WRu4Al3 (I4/mmm), -2.25% uniaxial strain along [100]
functional: r2SCAN+D3(BJ)
D(E) averaged from about 0.2 eV below to about 0.2 eV above EF: 0.283 states/eV per atom
uniaxial stress (+ tensile, − compressive): -8.438 GPa

WNi3Ga2 (P4/mmm)
functional: WC+SOC
D(E) averaged from about 0.2 eV below to about 0.2 eV above EF: 0.615 states/eV per atom

CaMn2Si2N (I4/mmm)
functional: hybrid DFT (HSE06)
remark: not the ground state
D(E) averaged from about 0.2 eV below to about 0.2 eV above EF: 0.415 states/eV per atom
spin polarization P close to the Fermi level: -53.69 %
maximum local spin moment: 3.515 μ_B

Rh2ZnGe (P4/mmm)
functional: DFT (LDA)
D(E) averaged from about 0.2 eV below to about 0.2 eV above EF: 0.371 states/eV per atom
average vF: 4.545 10⁵ m/s

Ti2Mo2N3 (C2/m)
functional: rSCAN
D(E) averaged from about 0.2 eV below to about 0.2 eV above EF: 0.484 states/eV per atom

NiAs-type palladium monotelluride, -1.2% biaxial strain in the (10-10) plane
functional: DFT (LDA)
D(E) averaged from about 0.2 eV below to about 0.2 eV above EF: 0.498 states/eV per atom
average vF: 5.940 10⁵ m/s
energy difference ΔE with respect to the unstrained lattice: 2.441 meV/atom
avg. in-plane stress (+ = tension): -1.615 GPa

Ni2GaAl (Fm-3m)
functional: DFT (PBEsol)
D(E) averaged from about 0.2 eV below to about 0.2 eV above EF: 0.427 states/eV per atom
average vF: 7.112 10⁵ m/s
orientationally averaged unscreened plasma frequency: 7.256 eV
direction-averaged ρλ: 7.162 10⁻¹⁶ Ω m²

Ti2Cd (I4/mmm)
functional: DFT (r2SCAN)
D(E) averaged from about 0.2 eV below to about 0.2 eV above EF: 0.559 states/eV per atom
average vF: 2.990 10⁵ m/s

ScNb3Zr2 (P-62m)
functional: hybrid DFT (HSE06)
D(E) averaged from about 0.2 eV below to about 0.2 eV above EF: 0.852 states/eV per atom

Mg3Cu3In (R-3m), on the lattice of Mg3Rh3In
functional: MS0
remark: doubtful
D(E) averaged from about 0.2 eV below to about 0.2 eV above EF: 0.315 states/eV per atom

LaAlPAs (P-4m2), on the lattice of InAlPAs
functional: DFT (LDA)
D(E) averaged from about 0.2 eV below to about 0.2 eV above EF: 0.169 states/eV per atom

Mn2CoZn (P4mm), +1.5% biaxial strain in the (100) plane, other dimensions held
functional: DFT (r2SCAN)
D(E) averaged from about 0.2 eV below to about 0.2 eV above EF: 0.676 states/eV per atom
average vF: 2.915 10⁵ m/s
spin polarization P close to the Fermi level: -46.36 %
maximum local spin moment: 4.044 μ_B
energy difference ΔE with respect to the unstrained lattice: 3.800 meV/atom
avg. in-plane stress (+ = tension): 2.694 GPa